Calculated properties

| Formula | Symmetry | Method | Result |
|---|---|---|---|
| C12H13ClN2OS | #2 | r2SCAN+rVV10 | electron occupation of the 2p subshell per carbon atom 2.8; mean energy of the filled carbon 2p states measured from the valence band edge -5.11 eV; electron occupation of the 1s subshell per hydrogen atom 0.7; mean energy of the filled hydrogen 1s states measured from the valence band edge -5.63 eV; electron occupation of the 2p subshell per oxygen atom 4.6; mean energy of the filled oxygen 2p states measured from the valence band edge -3.43 eV |
| GdCdSn2 | P4/mmm | r²SCAN | electron occupation of the 5d subshell per gadolinium atom 2.5; mean energy of the filled gadolinium 5d states measured from the Fermi level -2.63 eV; electron occupation of the 4f subshell per gadolinium atom 7.1; mean energy of the filled gadolinium 4f states measured from the Fermi level -5.72 eV; electron occupation of the 4d subshell per cadmium atom 9.9; mean energy of the filled cadmium 4d states measured from the Fermi level -9.36 eV |
| Sc3Te2Se | #12 | r²SCAN | electron occupation of the 4p subshell per selenium atom 4.7; mean energy of the filled selenium 4p states measured from the Fermi level -5.45 eV |
| intermetallic Ag5In2Ga2 | #12 | r²SCAN | electron occupation of the 4s subshell per gallium atom 1.4; mean energy of the filled gallium 4s states measured from the Fermi level -5.98 eV; electron occupation of the 4p subshell per gallium atom 2.3; mean energy of the filled gallium 4p states measured from the Fermi level -3.65 eV |
| Sr2AgAu3As4 | P-4m2 | r²SCAN | electron occupation of the 4d subshell per silver atom 9.8; mean energy of the filled silver 4d states measured from the Fermi level -4.87 eV; electron occupation of the 5d subshell per gold atom 9.6; mean energy of the filled gold 5d states measured from the Fermi level -5.00 eV; electron occupation of the 4s subshell per arsenic atom 1.8; mean energy of the filled arsenic 4s states measured from the Fermi level -11.10 eV |
| C14H22N8O12 | #2 | r2SCAN+rVV10 | electron occupation of the 2p subshell per carbon atom 2.8; mean energy of the filled carbon 2p states measured from the valence band edge -5.33 eV; electron occupation of the 1s subshell per hydrogen atom 0.6; mean energy of the filled hydrogen 1s states measured from the valence band edge -6.20 eV; electron occupation of the 2p subshell per oxygen atom 4.5; mean energy of the filled oxygen 2p states measured from the valence band edge -2.93 eV |
| In2MoO4(TeO3)2 | P21/c | r2SCAN+rVV10 | electron occupation of the 5s subshell per indium atom 0.5; mean energy of the filled indium 5s states measured from the valence band edge -5.43 eV; electron occupation of the 5p subshell per indium atom 0.7; mean energy of the filled indium 5p states measured from the valence band edge -3.86 eV; electron occupation of the 4d subshell per molybdenum atom 3.4; mean energy of the filled molybdenum 4d states measured from the valence band edge -4.22 eV |
| intermetallic Hf2Ni2Sn | #65 | r²SCAN | electron occupation of the 5p subshell per tin atom 3.0; mean energy of the filled tin 5p states measured from the Fermi level -3.27 eV |
| MnV2(PO4)3 | #15 | r2SCAN+U | electron occupation of the 3d subshell per manganese atom 5.1; mean energy of the filled manganese 3d states measured from the Fermi level -3.29 eV; electron occupation of the 3d subshell per vanadium atom 3.0; mean energy of the filled vanadium 3d states measured from the Fermi level -3.56 eV; electron occupation of the 3p subshell per phosphorus atom 1.0; mean energy of the filled phosphorus 3p states measured from the Fermi level -7.03 eV |
| bismuth zinc indium fluoride (BiZnInF6) | #149 | r²SCAN | electron occupation of the 6s subshell per bismuth atom 1.9; mean energy of the filled bismuth 6s states measured from the valence band edge -8.55 eV; electron occupation of the 6p subshell per bismuth atom 1.0; mean energy of the filled bismuth 6p states measured from the valence band edge -5.18 eV; electron occupation of the 3d subshell per zinc atom 10; mean energy of the filled zinc 3d states measured from the valence band edge -4.59 eV |
| rhodium zinc antimonide (Rh6Zn5Sb) | #71 | r²SCAN | electron occupation of the 5p subshell per antimony atom 3.3; mean energy of the filled antimony 5p states measured from the Fermi level -5.19 eV |
| intermetallic MnCuZnGa | #47 | r²SCAN | electron occupation of the 4s subshell per gallium atom 1.4; mean energy of the filled gallium 4s states measured from the Fermi level -7.00 eV; electron occupation of the 4p subshell per gallium atom 3.0; mean energy of the filled gallium 4p states measured from the Fermi level -3.74 eV |
| Na2Mg2F7 | Fd-3m | r²SCAN | electron occupation of the 2p subshell per fluorine atom 5.7; mean energy of the filled fluorine 2p states measured from the Fermi level -1.16 eV |
| Tl4Pa3NbO12 | Im-3m | r²SCAN | electron occupation of the 6s subshell per thallium atom 1.8; mean energy of the filled thallium 6s states measured from the valence band edge -3.06 eV; electron occupation of the 6p subshell per thallium atom 0.5; mean energy of the filled thallium 6p states measured from the valence band edge -3.09 eV; electron occupation of the 6d subshell per protactinium atom 1.7; mean energy of the filled protactinium 6d states measured from the valence band edge -4.19 eV |
| Ag2AuTe3 | Immm | r²SCAN | electron occupation of the 5p subshell per tellurium atom 4.5; mean energy of the filled tellurium 5p states measured from the Fermi level -3.04 eV |
| thallium vanadium oxide (Tl4V2O7) | #164 | r²SCAN | electron occupation of the 6s subshell per thallium atom 1.7; mean energy of the filled thallium 6s states measured from the valence band edge -3.05 eV; electron occupation of the 6p subshell per thallium atom 0.6; mean energy of the filled thallium 6p states measured from the valence band edge -3.01 eV; electron occupation of the 3d subshell per vanadium atom 3.0; mean energy of the filled vanadium 3d states measured from the valence band edge -3.55 eV |
| Sr2Ag9Zn6 | P6/mmm | r²SCAN | electron occupation of the 4d subshell per silver atom 9.9; mean energy of the filled silver 4d states measured from the Fermi level -5.08 eV; electron occupation of the 3d subshell per zinc atom 10; mean energy of the filled zinc 3d states measured from the Fermi level -7.55 eV |
| NaAg2HCl4 | Fmm2 | r²SCAN | electron occupation of the 4d subshell per silver atom 9.9; mean energy of the filled silver 4d states measured from the valence band edge -2.44 eV; electron occupation of the 1s subshell per hydrogen atom 0.5; mean energy of the filled hydrogen 1s states measured from the valence band edge -7.24 eV; electron occupation of the 3p subshell per chlorine atom 5.6; mean energy of the filled chlorine 3p states measured from the valence band edge -3.50 eV |
| terbium cobalt silicide (Tb2Co3Si5) | #72 | r²SCAN | electron occupation of the 5d subshell per terbium atom 2.5; mean energy of the filled terbium 5d states measured from the Fermi level -3.09 eV; electron occupation of the 3d subshell per cobalt atom 8.0; mean energy of the filled cobalt 3d states measured from the Fermi level -1.86 eV; electron occupation of the 3p subshell per silicon atom 2.8; mean energy of the filled silicon 3p states measured from the Fermi level -3.85 eV |
| intermetallic Sc2Pt2InGa3 | #8 | r²SCAN | electron occupation of the 3d subshell per scandium atom 1.8; mean energy of the filled scandium 3d states measured from the Fermi level -2.09 eV; electron occupation of the 5d subshell per platinum atom 8.9; mean energy of the filled platinum 5d states measured from the Fermi level -3.86 eV; electron occupation of the 5s subshell per indium atom 1.1; mean energy of the filled indium 5s states measured from the Fermi level -6.31 eV |
| strontium oxide (SrO2) | #15 | r²SCAN | electron occupation of the 2p subshell per oxygen atom 4.7; mean energy of the filled oxygen 2p states measured from the valence band edge -2.79 eV |
| Sc5Ir4Pt | P4/mmm | r²SCAN | electron occupation of the 3d subshell per scandium atom 1.9; mean energy of the filled scandium 3d states measured from the Fermi level -3.01 eV; electron occupation of the 5d subshell per iridium atom 8.1; mean energy of the filled iridium 5d states measured from the Fermi level -3.03 eV; electron occupation of the 5d subshell per platinum atom 9.1; mean energy of the filled platinum 5d states measured from the Fermi level -3.88 eV |
| intermetallic ScRuIn3 | #221 | r²SCAN | electron occupation of the 5p subshell per indium atom 2.1; mean energy of the filled indium 5p states measured from the Fermi level -3.42 eV |
| W2FeB2 | P4/mbm | r²SCAN | electron occupation of the 5d subshell per tungsten atom 5.0; mean energy of the filled tungsten 5d states measured from the Fermi level -4.14 eV; electron occupation of the 3d subshell per iron atom 6.6; mean energy of the filled iron 3d states measured from the Fermi level -3.37 eV; electron occupation of the 2p subshell per boron atom 2.6; mean energy of the filled boron 2p states measured from the Fermi level -5.45 eV |
| UHSBr | #160 | r2SCAN+rVV10 | electron occupation of the 6d subshell per uranium atom 2.5; electron occupation of the 5f subshell per uranium atom 2.8; mean energy of the filled uranium 5f states measured from the valence band edge -0.86 eV; electron occupation of the 1s subshell per hydrogen atom 1.0; mean energy of the filled hydrogen 1s states measured from the valence band edge -4.09 eV; electron occupation of the 3p subshell per sulfur atom 4.3 |
| intermetallic CaLa2Au8 | #12 | r²SCAN | electron occupation of the 5d subshell per lanthanum atom 2.3; mean energy of the filled lanthanum 5d states measured from the Fermi level -3.28 eV; electron occupation of the 4f subshell per lanthanum atom 0.2; mean energy of the filled lanthanum 4f states measured from the Fermi level -2.89 eV; electron occupation of the 5d subshell per gold atom 9.7; mean energy of the filled gold 5d states measured from the Fermi level -4.56 eV |
| rubidium lithium lanthanum chloride (Rb2LiLaCl6) | #225 | r2SCAN+rVV10 | electron occupation of the 4p subshell per rubidium atom 6.0; mean energy of the filled rubidium 4p states measured from the valence band edge -8.81 eV; electron occupation of the 5d subshell per lanthanum atom 1.7; electron occupation of the 4f subshell per lanthanum atom 0.2; mean energy of the filled lanthanum 4f states measured from the valence band edge -0.67 eV; electron occupation of the 3p subshell per chlorine atom 5.6 |
| GdYS2F2 | #99 | r²SCAN | electron occupation of the 5d subshell per gadolinium atom 1.5; mean energy of the filled gadolinium 5d states measured from the valence band edge -3.90 eV; electron occupation of the 4f subshell per gadolinium atom 7.1; mean energy of the filled gadolinium 4f states measured from the valence band edge -4.22 eV; electron occupation of the 4d subshell per yttrium atom 1.5; mean energy of the filled yttrium 4d states measured from the valence band edge -3.81 eV |
| lithium cerium neptunium sulfide (Li3Ce2NpS6) | #12 | r²SCAN | electron occupation of the 3p subshell per sulfur atom 4.8; mean energy of the filled sulfur 3p states measured from the valence band edge -3.36 eV |
| Ga2(HPO3)3·4H2O | #4 | r²SCAN | electron occupation of the 4s subshell per gallium atom 0.5; mean energy of the filled gallium 4s states measured from the valence band edge -7.25 eV; electron occupation of the 4p subshell per gallium atom 0.8; mean energy of the filled gallium 4p states measured from the valence band edge -4.79 eV; electron occupation of the 1s subshell per hydrogen atom 0.5; mean energy of the filled hydrogen 1s states measured from the valence band edge -5.20 eV |
| SrCo4B4 | P42/n | r²SCAN | electron occupation of the 3d subshell per cobalt atom 7.8; mean energy of the filled cobalt 3d states measured from the Fermi level -2.46 eV; electron occupation of the 2p subshell per boron atom 2.7; mean energy of the filled boron 2p states measured from the Fermi level -4.23 eV |
| rubidium indium thorium bromide (RbInThBr6) | #163 | r2SCAN+rVV10 | electron occupation of the 5f subshell per thorium atom 0.6; mean energy of the filled thorium 5f states measured from the valence band edge -1.74 eV; electron occupation of the 4p subshell per bromine atom 5.4; mean energy of the filled bromine 4p states measured from the valence band edge -2.05 eV |